Formula  Symmetry  Case  Method  Result
AgCrO3F  C2/m  -  r²SCAN+rVV10  closest Cr–O contact distance 1.61 Å; closest Cr–F contact distance 1.76 Å; closest Ag–O contact distance 2.20 Å
Ag₆Mo₂O₇ClF₃  P3m1  CB electrons  HSE06 with spin–orbit coupling  maximum power factor per unit relaxation time (PF/τ) at 300 K 4.0 ×10¹⁰ W/(m K² s); maximum power factor per unit relaxation time (PF/τ) at 600 K 8.8 ×10¹⁰ W/(m K² s); maximum power factor per unit relaxation time (PF/τ) at 900 K 12 ×10¹⁰ W/(m K² s)